Calculated properties

Compound & Space group & Case & Method & Remark & Static dielectric constant & measured \\
\hline
α-PtO2 & P-3m1 & +3.6% biaxial strain in the (0001) plane, other dimensions held & PBE+D3(BJ) & - & 12.1 & - \\
Sc$_{2}$O$_{2}$S (scandium oxysulfide) & P6$_{3}$/mmc, no. 194 & +1% uniaxial strain along [1-100] & DFT (PBEsol) & - & 17.1 & - \\
KInS2 & R-3m & +0.75% biaxial strain in the (0001) plane & DFT (PBEsol) & - & 13.1 & - \\
A-type lanthanum oxide & - & +1.5% biaxial strain in the (0001) plane & DFT (PBEsol) & - & 28.7 & unstrained La2O3 (P-3m1): static permittivity = 30 (approximate value) \\
Li$_{2}$TeO$_{3}$ (lithium tellurite) & Cc, no. 9 & - & DFT-LDA & - & 10.1 & - \\
CaCl2 & Fm-3m & - & DFT (PBEsol) & - & 9.9 & CaCl2 (deformed rutile, Pnnm): static permittivity = 10.5 \\
rhombohedral aluminum carbide & - & +1.5% biaxial strain in the (0001) plane & DFT (PBEsol) & - & 18.3 & - \\
beta-germanium nitride & P6$_{3}$/m, no. 176 & - & DFT (PBE) & - & 10.3 & Ge3N4 (phase not stated): static permittivity = 6.5 (film) \\
ordered Ga$_{0.25}$Al$_{0.75}$N & Pm, no. 6 & - & DFT (PBEsol) & - & 9.1 & - \\
Al$_{3}$As$_{2}$P & P3m1, no. 156 & - & DFT (PBEsol) & - & 11.2 & - \\
K$_{5}$CuSb$_{2}$ & R$\bar{3}$m, no. 166 & -2.4% biaxial strain in the (0001) plane & DFT (PBEsol) & doubtful & 13.5 & - \\
Li$_{2}$HfO$_{3}$ (lithium hafnate) & C2/m, no. 12 & +3% biaxial strain in the (001) plane & DFT-LDA & - & 22.9 & - \\
HfSiO$_{4}$ (hafnium silicate) & Cmmm, no. 65 & on the lattice of GeSiO4 & DFT (PBEsol) & - & 16.1 & unstrained HfSiO4 (amorphous): static permittivity = 11 \\
Al$_{2}$Se$_{2}$ClBr & Pmm2, no. 25 & -2.4% biaxial strain in the (001) plane & PBE+D3(BJ) & - & 11.2 & - \\
HfSn$_{3}$O$_{8}$ & C222, no. 21 & - & DFT (PBEsol) & - & 9.9 & - \\
ordered Sn$_{0.25}$Si$_{0.75}$C & P$\bar{4}$3m, no. 215 & - & DFT-LDA & - & 11.5 & - \\